| Formula | Symmetry | Case | Theory | Remark | Result | observed |
|---|---|---|---|---|---|---|
| W3SiGe5(010) surface | Fmm2, orthorhombic | 14.1 Å film | MACE-MPA-0 (machine-learned potential) | - | surface energy 1.21 J/m² | - |
| In2Ga2Sb3P | R3m | - | SevenNet-l3i5 (machine-learned potential) | - | enthalpy of formation -0.15 eV atom⁻¹ | - |
| stishovite (silica) | - | neutral V_Si center, 24-atom cell, O-rich | SevenNet-l3i5 (machine-learned potential) | - | E_f 6.42 eV | - |
| RuCu2Al6 | P-3m1 | neutral Al-on-Ru antisite, 36-atom cell | PBEsol | - | electronic density of states near the Fermi level (within about 0.4 eV) 0.343 states/eV per atom | - |
| Mg2SSe | R-3m, rhombohedral | - | HSE06@PBE | - | calculated smallest valence-to-conduction band gap at the same k-point 3.776 eV | - |
| W2MoSi6 | C222, orthorhombic | - | PBEsol | doubtful: it includes the strain energy of another functional's geometry | enthalpy of formation -0.44 eV atom⁻¹ | - |
| Ag (silver) | - | (001) film, about 10 Å thick | RPBE | - | electronic density of states near the Fermi level (within about 0.2 eV) 0.260 states/eV per atom | - |
| TiGeO4 | Pnc2, orthorhombic | - | PET-MAD-S 1.6 (machine-learned potential) | - | ΔE_mix vs. Pbcn GeO2 and Pbcn TiO2 11.45 meV per atom | - |
| NaCl-type sodium hydride(001) surface | - | 21.6 Å film | PET-MAD-S 1.6 (machine-learned potential) | - | surface energy 0.28 J/m² | - |
| bcc chromium(001) surface | - | 8.5 Å film | LDA | doubtful | vacuum work function 3.98 eV | Cr (Im-3m): work function 4.44 eV (photoelectric) |
| GaAl3PSb3 | Amm2, orthorhombic | - | rSCAN | doubtful: it includes the strain energy of another functional's geometry | enthalpy of formation -0.34 eV atom⁻¹ | - |
| Ni2SbPS6 | P31m | sheet, 1 layer | rev-vdW-DF2 | - | calculated E_gap 0.00 eV | - |